Within transition-state theory on r2SCAN+rVV10, the reaction Al-O + NH3 → Al-NH2 + H-O of one molecule with one Al-O bond in glassy Al$_{3}$O$_{3}$N (single bond of length 1.98 Å chosen for a low saddle-point energy, nearest neighbours 4 O and 1 N for the attacked Al and 3 Al for the leaving O, angles to the bond at the latter 89° and 138°) (remark: not checked against measurements; a learned potential made the glass; other bonds change too; includes the molecule's move from another atom, where it may react more easily; rough, as the saddle's unstable mode wasn't resolved; the attacked bond doesn't fully break; a higher saddle may lie on the way; no tunnelling or back reaction) is found to have a log10 of the prefactor in s⁻¹ (including the zero-point term, 25 °C) of 14.0, a log10 of the prefactor in s⁻¹ (including the zero-point term, 400 °C) of 13.3 and a log10 of the prefactor in s⁻¹ (including the zero-point term, 900 °C) of 13.1.